{"formula": "Zr6RuN4", "sg": "Cmcm", "xc": "r2SCAN meta-GGA", "ε_2^inter(3 eV)": 9.1, "ε_2^inter(5 eV)": 7.5}
{"formula": "MnRh2Cu", "sg": "P4/mmm", "xc": "r2SCAN meta-GGA", "ε_2^inter(0.5 eV)": 90, "ε_2^inter(0.75 eV)": 53, "ε_2^inter(1 eV)": 44, "ε_2^inter(1.25 eV)": 34, "ε_2^inter(1.5 eV)": 25, "ε_2^inter(2 eV)": 28}
{"formula": "Mg3Ni2In7", "sg": "Cmmm", "xc": "r2SCAN meta-GGA", "ε_2^inter(0.5 eV)": 129, "ε_2^inter(0.75 eV)": 84, "ε_2^inter(1 eV)": 47, "ε_2^inter(1.25 eV)": 31, "ε_2^inter(1.5 eV)": 26, "ε_2^inter(2 eV)": 21}
{"formula": "NiPtSn2", "sg": "P-3m1", "xc": "r2SCAN meta-GGA", "ε_2^inter(3 eV)": 14, "ε_2^inter(5 eV)": 7.9}
{"formula": "TiPd3Zn", "sg": "C2/c", "xc": "r2SCAN meta-GGA", "ε_2^inter(0.5 eV)": 70, "ε_2^inter(0.75 eV)": 55, "ε_2^inter(1 eV)": 37, "ε_2^inter(1.25 eV)": 32, "ε_2^inter(1.5 eV)": 31, "ε_2^inter(2 eV)": 20}
{"formula": "Sc2TaRh3", "sg": "Cmmm", "xc": "r2SCAN meta-GGA", "ε_2^inter(3 eV)": 12, "ε_2^inter(5 eV)": 14}
{"formula": "Pd7Sn3", "sg": "C2/m", "xc": "r2SCAN meta-GGA", "ε_2^inter(0.5 eV)": 50, "ε_2^inter(0.75 eV)": 38, "ε_2^inter(1 eV)": 32, "ε_2^inter(1.25 eV)": 28, "ε_2^inter(1.5 eV)": 25, "ε_2^inter(2 eV)": 18}
{"formula": "Ta2BSb", "sg": "P63/mmc", "xc": "r2SCAN meta-GGA", "ε_2^inter(3 eV)": 15, "ε_2^inter(5 eV)": 14}
{"formula": "ScTl", "sg": "P4/mmm", "xc": "r2SCAN meta-GGA", "ε_2^inter(3 eV)": 12, "ε_2^inter(5 eV)": 10}
{"formula": "TaBe12", "sg": "I4/mmm", "xc": "r2SCAN meta-GGA", "ε_2^inter(0.5 eV)": 40, "ε_2^inter(0.75 eV)": 23, "ε_2^inter(1 eV)": 18, "ε_2^inter(1.25 eV)": 22, "ε_2^inter(1.5 eV)": 24, "ε_2^inter(2 eV)": 20}
{"formula": "Sc11Cu4Al9", "sg": "Cmmm", "xc": "r2SCAN meta-GGA", "ε_2^inter(0.5 eV)": 56, "ε_2^inter(0.75 eV)": 41, "ε_2^inter(1 eV)": 31, "ε_2^inter(1.25 eV)": 26, "ε_2^inter(1.5 eV)": 27, "ε_2^inter(2 eV)": 22}
{"formula": "CoNi", "sg": "P-3m1", "xc": "r2SCAN meta-GGA", "ε_2^inter(0.5 eV)": 39, "ε_2^inter(0.75 eV)": 27, "ε_2^inter(1 eV)": 29, "ε_2^inter(1.25 eV)": 40, "ε_2^inter(1.5 eV)": 38, "ε_2^inter(2 eV)": 29}
{"formula": "TiRuPtCu", "sg": "Pmmm", "xc": "r2SCAN meta-GGA", "ε_2^inter(3 eV)": 25, "ε_2^inter(5 eV)": 8.2}
{"formula": "BaMg13", "sg": "Fm-3c", "xc": "r2SCAN meta-GGA", "ε_2^inter(0.5 eV)": 167, "ε_2^inter(0.75 eV)": 103, "ε_2^inter(1 eV)": 68, "ε_2^inter(1.25 eV)": 54, "ε_2^inter(1.5 eV)": 39, "ε_2^inter(2 eV)": 15}
{"formula": "La4SBr5", "sg": "C2/m", "xc": "r2SCAN+rVV10", "ε_2^inter(3 eV)": 2.8, "ε_2^inter(5 eV)": 1.2}
{"formula": "VWIrPt", "sg": "Pmmm", "xc": "r2SCAN meta-GGA", "ε_2^inter(3 eV)": 25, "ε_2^inter(5 eV)": 12}